According to HSE12, a tellurium atom occupying an iodine lattice site (Te_I) in Ac3O4I in P4/mmm, No. 123 (1 in every 4 substituted) has a calculated widest DOS gap near the Fermi level EF of 3.453 eV, a calculated energy of the lowest unoccupied state relative to the highest occupied state of 0.000 eV, a net magnetic moment of the simulation cell (spin only) of 1 Bohr magnetons and a highest spin magnetic moment among all atomic sites of 0.720 Bohr magnetons.
According to DFT-HSE06, Mo substituting for Mg in chalcopyrite MgSiP2 in I-42d (10% Mo) has a calculated energy of the lowest unoccupied state relative to the highest occupied state of 1.055 eV.